1. GaP1−xSbx (x = 0.125)/GaAs1−xPx (x = 0.125) heterostructure grown on GaAs(001): HSE06 + spin-orbit coupling conduction band discontinuity ΔEc (positive if higher in GaAs0.875P0.125) -0.076 eV, valence band discontinuity ΔEv (positive if higher in GaP0.875Sb0.125) -0.025 eV, theoretical energy gap of GaP0.875Sb0.125 1.502 eV, theoretical energy gap of GaAs0.875P0.125 1.401 eV
2. Fm-3m AcH2(111) on Cmc21 Si2N2O(110): r²SCAN+rVV10 shortest nearest-neighbor distance across the interface 1.55 angstrom, interface dipole -1.97 eV
3. β-(InxGa1−x)2O3 (x = 0.125)/β-AlxIn1−xGaO3 (x = 0.5) heterostructure grown on β-Ga2O3(010): a dielectric-dependent hybrid + spin-orbit coupling conduction band discontinuity ΔEc (positive if higher in β-Al0.5In0.5GaO3) 0.102 eV, theoretical energy gap of β-In0.25Ga1.75O3 4.846 eV, theoretical energy gap of β-Al0.5In0.5GaO3 4.691 eV
4. 3C-SiC(100)–Ni interface: r²SCAN with HSE06 band edges (remark: this method failed its lab check) Schottky barrier Φn 0.58 eV, Schottky barrier Φp 1.65 eV; vs experimental value: Ni on SiC (3C): Schottky barrier for electrons = 0.54 eV ((100) face, grown on 3C-SiC, C-V); Ni on SiC (4H): Schottky barrier for holes = 1.31 eV ((0001) face, p-type, ideality 1.29, I-V)